Relaxed structures from a DFT study of Al(CH3)3 adsorbed on Al-terminated RuAl(100) precovered with 2.5 (EtCp) per nm²

They can include metastable forms and reference structures, such as a clean host or a free molecule. Learned potentials proposed many of the starting structures, and made any amorphous part.

A slab (Al73C31H45Ru54), relaxed in rev-vdW-DF2 with the first 72 atoms held:
203
Lattice="12.6974 0 0 0 12.6974 0 0 0 30" pbc="T T F"
Al 0 0 6
Al 4.232 0 6
Al 8.465 0 6
Al 2.116 2.116 6
Al 6.349 2.116 6
Al 10.581 2.116 6
Al 0 4.232 6
Al 4.232 4.232 6
Al 8.465 4.232 6
Al 2.116 6.349 6
Al 6.349 6.349 6
Al 10.581 6.349 6
Al 0 8.465 6
Al 4.232 8.465 6
Al 8.465 8.465 6
Al 2.116 10.581 6
Al 6.349 10.581 6
Al 10.581 10.581 6
Ru 2.116 0 7.496
Ru 6.349 0 7.496
Ru 10.581 0 7.496
Ru 0 2.116 7.496
Ru 4.232 2.116 7.496
Ru 8.465 2.116 7.496
Ru 2.116 4.232 7.496
Ru 6.349 4.232 7.496
Ru 10.581 4.232 7.496
Ru 0 6.349 7.496
Ru 4.232 6.349 7.496
Ru 8.465 6.349 7.496
Ru 2.116 8.465 7.496
Ru 6.349 8.465 7.496
Ru 10.581 8.465 7.496
Ru 0 10.581 7.496
Ru 4.232 10.581 7.496
Ru 8.465 10.581 7.496
Al 0 0 8.993
Al 4.232 0 8.993
Al 8.465 0 8.993
Al 2.116 2.116 8.993
Al 6.349 2.116 8.993
Al 10.581 2.116 8.993
Al 0 4.232 8.993
Al 4.232 4.232 8.993
Al 8.465 4.232 8.993
Al 2.116 6.349 8.993
Al 6.349 6.349 8.993
Al 10.581 6.349 8.993
Al 0 8.465 8.993
Al 4.232 8.465 8.993
Al 8.465 8.465 8.993
Al 2.116 10.581 8.993
Al 6.349 10.581 8.993
Al 10.581 10.581 8.993
Ru 2.116 0 10.489
Ru 6.349 0 10.489
Ru 10.581 0 10.489
Ru 0 2.116 10.489
Ru 4.232 2.116 10.489
Ru 8.465 2.116 10.489
Ru 2.116 4.232 10.489
Ru 6.349 4.232 10.489
Ru 10.581 4.232 10.489
Ru 0 6.349 10.489
Ru 4.232 6.349 10.489
Ru 8.465 6.349 10.489
Ru 2.116 8.465 10.489
Ru 6.349 8.465 10.489
Ru 10.581 8.465 10.489
Ru 0 10.581 10.489
Ru 4.232 10.581 10.489
Ru 8.465 10.581 10.489
Al 4.225 0 11.96
Al 2.132 2.126 11.972
Al 6.336 2.122 11.964
Al 10.571 2.111 11.963
Al 0.004 4.247 11.963
Al 4.228 4.222 11.963
Al 8.466 4.231 11.959
Al 2.104 6.343 11.976
Al 10.596 6.342 11.963
Al 6.351 6.353 11.964
Al 0.009 8.46 11.963
Al 4.246 8.464 11.969
Al 8.446 8.472 11.972
Al 2.115 10.581 11.96
Al 6.351 10.566 11.963
Al 10.578 10.597 11.962
Al 8.482 12.691 11.973
Al 12.683 12.689 11.964
Ru 2.108 0.019 13.516
Ru 6.362 0.008 13.466
Ru 0.012 2.11 13.46
Ru 8.457 2.096 13.521
Ru 2.112 4.236 13.542
Ru 6.344 4.2 13.532
Ru 10.592 4.26 13.534
Ru 4.218 6.353 13.495
Ru 8.475 6.367 13.514
Ru 2.123 8.448 13.519
Ru 10.567 8.462 13.459
Ru 4.24 10.55 13.534
Ru 8.465 10.583 13.531
Ru 12.686 10.609 13.535
Ru 4.208 2.117 13.572
Ru 0.024 6.333 13.585
Ru 6.374 8.476 13.586
Ru 10.555 12.682 13.585
Al 10.605 2.125 14.742
Al 8.469 4.233 14.736
Al 6.339 6.334 14.742
Al 12.671 8.475 14.742
Al 2.114 10.585 14.735
Al 4.254 12.68 14.743
Al 12.691 0.06 14.848
Al 0.008 4.175 14.817
Al 4.223 4.257 14.78
Al 10.586 6.411 14.843
Al 10.567 10.526 14.815
Al 6.361 10.633 14.8
Al 2.059 2.122 14.94
Al 6.34 2.056 14.859
Al 2.162 6.35 14.949
Al 4.242 8.414 14.858
Al 8.522 8.477 14.94
Al 8.409 12.687 14.95
C 1.65 1.999 17.127
C 8.909 8.376 17.134
C 8.013 0.133 17.155
H 10.101 3.157 17.24
H 6.721 5.786 17.154
C 2.466 6.602 17.225
C 0.902 0.771 17.288
C 7.35 1.411 17.281
H 7.852 2.378 17.29
H 9.237 6.15 17.303
C 9.666 7.153 17.286
C 3.129 7.871 17.308
H 2.632 8.839 17.28
H 0.469 9.495 17.318
H 3.659 12.143 17.313
H 1.337 12.469 17.327
H 9.065 0.004 17.433
H 2.707 2.071 17.41
C 0.704 3.061 17.389
H 1.395 6.49 17.419
H 7.848 8.437 17.397
C 9.844 9.443 17.418
C 6.996 11.84 17.443
C 12.262 1.094 17.547
C 5.989 1.188 17.525
H 0.963 4.114 17.503
H 9.578 10.495 17.538
C 12.133 2.52 17.621
H 3.327 4.529 17.575
C 3.467 5.614 17.597
C 10.998 7.482 17.554
C 4.491 7.658 17.567
C 11.115 8.908 17.646
H 7.178 10.77 17.567
C 5.766 12.472 17.636
H 11.461 0.376 17.729
H 5.241 1.962 17.703
C 4.711 6.257 17.743
H 11.802 6.767 17.734
H 5.236 8.438 17.729
H 4.549 10.729 17.873
C 10.894 3.275 18.011
H 11.125 4.354 18.026
C 6.037 5.608 18.017
C 12.346 9.672 18.044
H 12.132 10.753 17.98
C 4.465 11.821 18.008
H 5.909 4.513 18.056
C 6.744 6.104 19.283
H 6.881 7.195 19.267
H 10.047 1.78 19.365
C 10.326 2.844 19.368
H 7.741 5.646 19.376
C 4.023 12.139 19.442
H 0.336 5.886 19.48
H 0.416 8.257 19.529
C 0.148 9.32 19.451
H 3.908 0.525 19.595
H 9.425 3.424 19.618
H 3.508 3.003 19.715
H 1.042 9.909 19.709
H 3.06 11.659 19.673
H 0.635 4.183 19.904
C 0.931 5.22 20.127
Al 2.899 5.489 20.089
H 11.067 3 20.165
H 4.999 3.845 20.204
H 6.165 5.851 20.18
H 3.08 8.074 20.215
H 12.068 9.527 20.201
H 4.77 11.776 20.164
C 3.911 3.802 20.363
C 3.485 7.236 20.806
H 4.573 7.38 20.875
H 0.597 5.432 21.16
H 3.758 3.453 21.401
H 3.076 7.348 21.826

A slab (Al73C31H45Ru54), relaxed in rev-vdW-DF2 with the first 72 atoms held:
203
Lattice="12.6974 0 0 0 12.6974 0 0 0 32.5" pbc="T T F"
Al 0 0 6
Al 4.233 0 6
Al 8.465 0 6
Al 2.116 2.116 6
Al 6.349 2.116 6
Al 10.581 2.116 6
Al 0 4.233 6
Al 4.233 4.233 6
Al 8.465 4.233 6
Al 2.116 6.349 6
Al 6.349 6.349 6
Al 10.581 6.349 6
Al 0 8.465 6
Al 4.233 8.465 6
Al 8.465 8.465 6
Al 2.116 10.581 6
Al 6.349 10.581 6
Al 10.581 10.581 6
Ru 2.116 0 7.496
Ru 6.349 0 7.496
Ru 10.581 0 7.496
Ru 0 2.116 7.496
Ru 4.233 2.116 7.496
Ru 8.465 2.116 7.496
Ru 2.116 4.233 7.496
Ru 6.349 4.233 7.496
Ru 10.581 4.233 7.496
Ru 0 6.349 7.496
Ru 4.233 6.349 7.496
Ru 8.465 6.349 7.496
Ru 2.116 8.465 7.496
Ru 6.349 8.465 7.496
Ru 10.581 8.465 7.496
Ru 0 10.581 7.496
Ru 4.233 10.581 7.496
Ru 8.465 10.581 7.496
Al 0 0 8.993
Al 4.233 0 8.993
Al 8.465 0 8.993
Al 2.116 2.116 8.993
Al 6.349 2.116 8.993
Al 10.581 2.116 8.993
Al 0 4.233 8.993
Al 4.233 4.233 8.993
Al 8.465 4.233 8.993
Al 2.116 6.349 8.993
Al 6.349 6.349 8.993
Al 10.581 6.349 8.993
Al 0 8.465 8.993
Al 4.233 8.465 8.993
Al 8.465 8.465 8.993
Al 2.116 10.581 8.993
Al 6.349 10.581 8.993
Al 10.581 10.581 8.993
Ru 2.116 0 10.489
Ru 6.349 0 10.489
Ru 10.581 0 10.489
Ru 0 2.116 10.489
Ru 4.233 2.116 10.489
Ru 8.465 2.116 10.489
Ru 2.116 4.233 10.489
Ru 6.349 4.233 10.489
Ru 10.581 4.233 10.489
Ru 0 6.349 10.489
Ru 4.233 6.349 10.489
Ru 8.465 6.349 10.489
Ru 2.116 8.465 10.489
Ru 6.349 8.465 10.489
Ru 10.581 8.465 10.489
Ru 0 10.581 10.489
Ru 4.233 10.581 10.489
Ru 8.465 10.581 10.489
Al 8.465 0 11.964
Al 12.695 0.002 11.969
Al 2.086 2.124 11.983
Al 6.367 2.121 11.976
Al 10.582 2.101 11.976
Al 0.015 4.222 11.957
Al 8.445 4.233 11.97
Al 4.237 4.26 11.973
Al 2.126 6.342 11.965
Al 6.344 6.339 11.973
Al 10.573 6.363 11.955
Al 4.237 8.469 11.971
Al 8.482 8.452 11.979
Al 12.682 8.47 11.968
Al 2.126 10.584 11.959
Al 6.344 10.585 11.962
Al 10.587 10.581 11.967
Al 4.234 12.68 11.966
Ru 4.231 2.125 13.404
Ru 2.144 0.005 13.509
Ru 6.32 0.002 13.521
Ru 8.441 2.122 13.523
Ru 2.119 4.241 13.549
Ru 10.572 4.209 13.456
Ru 4.221 6.342 13.549
Ru 8.464 6.346 13.525
Ru 0.003 6.365 13.477
Ru 2.101 8.464 13.493
Ru 6.372 8.477 13.506
Ru 0.008 10.555 13.516
Ru 8.466 10.556 13.489
Ru 10.579 0.03 13.553
Ru 0.004 2.116 13.562
Ru 6.352 4.214 13.574
Ru 10.587 8.457 13.588
Ru 4.252 10.613 13.555
Al 8.429 12.692 14.742
Al 12.668 4.253 14.752
Al 10.59 6.294 14.751
Al 6.349 6.368 14.783
Al 4.234 8.477 14.761
Al 2.132 10.568 14.775
Al 6.378 10.566 14.843
Al 10.581 10.597 14.758
Al 0.033 12.682 14.755
Al 10.557 2.173 14.938
Al 4.22 4.192 14.878
Al 8.513 4.224 14.866
Al 2.092 6.391 14.855
Al 4.231 0.068 15.002
Al 2.168 2.108 14.952
Al 6.274 2.095 14.974
Al 0.034 8.441 14.954
Al 8.449 8.446 14.958
C 4.231 1.022 16.823
C 3.001 1.981 16.848
C 5.476 1.961 16.936
C 10.166 2.489 17.144
H 7.991 3.057 17.135
C 9.027 3.393 17.144
C 8.31 8.52 17.134
H 12.644 11.024 17.064
C 3.563 3.298 17.22
H 0.854 5.928 17.182
C 1.171 6.97 17.208
C 0.273 8.114 17.16
H 10.065 1.415 17.341
C 4.937 3.276 17.338
H 6.604 4.613 17.256
H 9.353 8.244 17.323
H 8.423 10.767 17.331
H 0.14 1.804 17.359
H 11.899 8.019 17.367
C 7.819 9.86 17.367
H 2.222 1.637 17.545
H 2.96 4.166 17.511
C 9.496 4.667 17.504
H 7.237 6.562 17.487
C 2.447 7.435 17.547
C 7.201 7.648 17.463
H 6.277 1.579 17.595
C 11.294 3.25 17.597
H 8.894 5.564 17.627
C 1.046 9.256 17.588
H 4.672 10.978 17.584
H 4.179 0.35 17.694
C 10.895 4.587 17.737
H 3.334 6.812 17.665
C 2.374 8.843 17.745
C 6.467 9.808 17.716
C 6.095 8.423 17.771
H 0.719 3.391 17.876
C 5.741 4.402 17.912
H 5.128 5.321 17.923
C 0.495 10.607 17.934
H 6.132 11.905 17.893
C 12.601 2.661 18.014
H 5.108 8.046 18.035
H 3.198 9.494 18.035
H 11.531 5.411 18.062
C 5.619 10.963 18.15
H 1.328 11.302 18.139
H 11.367 9.926 18.932
C 12.237 10.569 19.136
C 6.237 4.107 19.336
H 6.887 3.221 19.361
H 11.863 11.578 19.367
C 12.582 2.197 19.478
H 11.79 1.452 19.644
H 6.814 4.959 19.726
C 5.311 10.94 19.653
H 0.85 1.744 19.755
H 4.785 10.016 19.937
H 4.677 11.794 19.935
H 5.387 3.926 20.01
H 0.046 10.178 20.03
H 12.39 3.044 20.153
H 6.24 10.988 20.24
H 9.619 1.366 21.502
H 10.016 2.977 22.127
C 9.698 1.963 22.424
H 0.031 12.62 22.418
H 8.683 2.077 22.838
H 11.413 11.531 22.839
C 12.038 12.349 23.236
Al 10.94 1.201 23.745
H 12.645 11.939 24.056
C 11.121 2.03 25.516
H 11.997 2.703 25.526
H 10.251 2.641 25.801
H 11.295 1.29 26.312

A slab (Al72C28H36Ru54), relaxed in rev-vdW-DF2 with the first 72 atoms held:
190
Lattice="12.6974 0 0 0 12.6974 0 0 0 30" pbc="T T F"
Al 0 0 6
Al 4.232 0 6
Al 8.465 0 6
Al 2.116 2.116 6
Al 6.349 2.116 6
Al 10.581 2.116 6
Al 0 4.232 6
Al 4.232 4.232 6
Al 8.465 4.232 6
Al 2.116 6.349 6
Al 6.349 6.349 6
Al 10.581 6.349 6
Al 0 8.465 6
Al 4.232 8.465 6
Al 8.465 8.465 6
Al 2.116 10.581 6
Al 6.349 10.581 6
Al 10.581 10.581 6
Ru 2.116 0 7.496
Ru 6.349 0 7.496
Ru 10.581 0 7.496
Ru 0 2.116 7.496
Ru 4.232 2.116 7.496
Ru 8.465 2.116 7.496
Ru 2.116 4.232 7.496
Ru 6.349 4.232 7.496
Ru 10.581 4.232 7.496
Ru 0 6.349 7.496
Ru 4.232 6.349 7.496
Ru 8.465 6.349 7.496
Ru 2.116 8.465 7.496
Ru 6.349 8.465 7.496
Ru 10.581 8.465 7.496
Ru 0 10.581 7.496
Ru 4.232 10.581 7.496
Ru 8.465 10.581 7.496
Al 0 0 8.993
Al 4.232 0 8.993
Al 8.465 0 8.993
Al 2.116 2.116 8.993
Al 6.349 2.116 8.993
Al 10.581 2.116 8.993
Al 0 4.232 8.993
Al 4.232 4.232 8.993
Al 8.465 4.232 8.993
Al 2.116 6.349 8.993
Al 6.349 6.349 8.993
Al 10.581 6.349 8.993
Al 0 8.465 8.993
Al 4.232 8.465 8.993
Al 8.465 8.465 8.993
Al 2.116 10.581 8.993
Al 6.349 10.581 8.993
Al 10.581 10.581 8.993
Ru 2.116 0 10.489
Ru 6.349 0 10.489
Ru 10.581 0 10.489
Ru 0 2.116 10.489
Ru 4.232 2.116 10.489
Ru 8.465 2.116 10.489
Ru 2.116 4.232 10.489
Ru 6.349 4.232 10.489
Ru 10.581 4.232 10.489
Ru 0 6.349 10.489
Ru 4.232 6.349 10.489
Ru 8.465 6.349 10.489
Ru 2.116 8.465 10.489
Ru 6.349 8.465 10.489
Ru 10.581 8.465 10.489
Ru 0 10.581 10.489
Ru 4.232 10.581 10.489
Ru 8.465 10.581 10.489
Al 4.223 0.004 11.963
Al 2.131 2.122 11.973
Al 6.335 2.122 11.963
Al 10.576 2.112 11.963
Al 0.003 4.245 11.963
Al 4.229 4.217 11.961
Al 8.465 4.233 11.96
Al 2.099 6.341 11.972
Al 10.595 6.342 11.967
Al 6.359 6.353 11.962
Al 0.006 8.461 11.963
Al 4.246 8.472 11.963
Al 8.45 8.47 11.973
Al 2.117 10.581 11.96
Al 6.352 10.565 11.962
Al 10.579 10.594 11.963
Al 8.483 12.689 11.972
Al 12.683 12.691 11.967
Ru 2.108 0.018 13.521
Ru 6.362 0.001 13.462
Ru 0.015 2.105 13.476
Ru 8.457 2.095 13.517
Ru 2.118 4.23 13.534
Ru 6.338 4.205 13.533
Ru 10.588 4.262 13.537
Ru 4.22 6.35 13.46
Ru 8.473 6.367 13.521
Ru 2.124 8.444 13.518
Ru 10.567 8.454 13.474
Ru 4.244 10.554 13.534
Ru 8.465 10.578 13.534
Ru 12.691 10.611 13.536
Ru 4.207 2.131 13.581
Ru 0.027 6.339 13.584
Ru 6.376 8.48 13.582
Ru 10.556 12.688 13.584
Al 10.599 2.131 14.741
Al 8.463 4.228 14.736
Al 6.324 6.341 14.742
Al 12.68 8.48 14.742
Al 2.119 10.576 14.736
Al 4.258 12.69 14.742
Al 6.343 2.055 14.833
Al 0.012 4.186 14.792
Al 4.22 4.284 14.816
Al 4.24 8.404 14.834
Al 10.571 10.534 14.792
Al 6.363 10.633 14.817
Al 12.688 0.054 14.865
Al 2.067 2.125 14.949
Al 2.178 6.337 14.943
Al 10.591 6.403 14.863
Al 8.518 8.473 14.95
Al 8.406 12.685 14.943
C 8.01 0.083 17.149
C 1.717 1.957 17.174
C 2.586 6.434 17.152
C 8.886 8.305 17.174
H 1.662 12.404 17.246
C 1.118 0.649 17.273
C 7.219 1.283 17.309
H 7.617 2.298 17.327
H 10.051 2.5 17.251
H 6.759 5.078 17.258
H 8.958 6.055 17.253
C 9.495 7.002 17.274
C 3.382 7.632 17.309
H 2.986 8.648 17.331
H 0.55 8.876 17.257
H 3.835 11.432 17.272
H 9.075 0.05 17.406
H 2.767 2.131 17.429
C 3.485 5.337 17.43
H 1.522 6.404 17.411
H 7.835 8.472 17.433
C 7.109 11.685 17.431
C 12.442 0.801 17.503
C 0.655 2.893 17.479
H 3.183 4.295 17.543
C 10.867 7.166 17.506
C 9.939 9.25 17.476
H 7.407 10.642 17.544
C 5.897 0.912 17.582
C 12.155 2.203 17.647
H 0.784 3.971 17.607
C 4.703 7.257 17.578
C 11.144 8.569 17.646
H 9.802 10.326 17.603
C 4.774 5.829 17.663
H 11.586 6.36 17.661
H 5.534 7.943 17.747
C 5.823 12.181 17.668
H 11.729 12.687 17.66
H 5.068 1.6 17.753
H 12.412 10.264 17.946
C 10.819 2.786 18.005
H 10.875 3.887 17.958
C 5.981 5.019 18.047
C 12.475 9.164 18.004
H 5.694 3.954 18.09
H 4.899 10.311 18.109
C 4.615 11.377 18.059
H 6.948 6.488 19.348
H 3.658 0.162 19.352
H 10.225 1.247 19.443
C 10.318 2.342 19.385
C 6.599 5.445 19.384
C 0.275 8.74 19.392
C 4.002 11.815 19.394
H 0.378 7.647 19.461
H 9.328 2.772 19.604
H 7.466 4.813 19.633
H 1.258 9.183 19.612
H 3.134 11.189 19.651
H 11.019 2.662 20.169
H 5.866 5.362 20.199
H 12.263 9.061 20.169
H 4.739 11.735 20.207
